VSnSe3S, sheet | PBE (remark: doubtful: it includes the strain energy of another functional's geometry) | E<sub>mix</sub> (reference: VSnSe<sub>4</sub> and VSnS<sub>4</sub> sheets of the same type): -6.719 meV per atom